Calculated properties

Sc5AsSe5 [C2/m] was studied in r²SCAN, where its second-order elastic constant C46 equals -0.3 GPa.